Q: What does DFT (PBE) give for a two-dimensional (2D) nanosheet of BiSbTe3 (both in-plane lattice constants changed by +3%)?
A: The ionization energy is 5.28 eV.

Task: estimate the DFT (PBEsol) result for a two-dimensional (2D) nanosheet of MoSSe (both in-plane lattice constants changed by +1.5%).
Answer: ionization energy 5.67 eV

Task: estimate the DFT (PBE) result for a two-dimensional (2D) nanosheet of In3Ga3S2Se4.
Answer: ionization energy 5.90 eV

Q: What does DFT (PBEsol) give for a two-dimensional (2D) nanosheet of CdSn3O4 (+2% in-plane uniaxial strain perpendicular to the shortest lattice vector, other dimensions fixed) (remark: doubtful)?
A: The ionization energy is 4.51 eV.